| formula | system | method | largest force drawing Al back toward the surface [eV/Å] | displacement of Al along the outward surface normal at the maximum restoring force [angstrom] | trajectory angle to the surface normal upon detachment of the aluminum [deg] | in-plane Ek of the Al recoil as it escapes the surface [eV] | E_kin of the slab at the instant the ejected Al clears the surface [eV] | largest substrate-atom displacement u_max at the instant the emitted Al gets clear [angstrom] |
|---|---|---|---|---|---|---|---|---|
| clean NiAl(110) surface | recoil ejection of Al from the surface, kick along the outward normal to the Al atom, which has 6 Al-Ni and 4 Al-Al bonds to the surface and is outermost, 0.92 nm² cell at 0 K, one trajectory after a recoil of 6.623 eV | r²SCAN molecular dynamics | 2.17 | 1.34 | 0 | 0.00 | 0.06 | 0.08 |
| bare α-Al2O3(0001) | recoil ejection of Al from the surface, 25.2 eV Al recoil perpendicular to and away from the surface, site 1.01 Å below the outermost atom, 6 Al–O surface bonds, cell area 1.37 nm², 0 K, one run | r²SCAN molecular dynamics | 6.95 | 2.24 | 0 | 0.00 | 2.35 | 1.83 |